According to vdW-DF3-opt1, cubic zinc sulfide (-2% axial strain in the [001] direction) has a strain-induced change in total energy of 1.540 meV/atom and a uniaxial stress (+ tensile, − compressive) of -1.073 GPa.
According to PBEsol, the iridium rhodium silicide Ir5RhSi4 (C2/m) (+1.2% biaxial strain parallel to (001)) (remark: without LO-TO splitting) has an ω_max(Γ) of 457 cm-1.
At the HSE06 level, the titanium ruthenium silicide Ti2RuSi2 (Immm) (-0.8% biaxial strain parallel to (001)) shows a V/N of 14.3 A^3/atom.
According to WC, TiCr5 intermetallic (C2/m) (-1.6% biaxial strain parallel to (010)) has a density of states within about 0.2 eV of the Fermi energy of 0.642 states/eV per atom, a strain-induced change in total energy of 6.636 meV/atom and an average in-plane stress (tensile positive) of -5.730 GPa.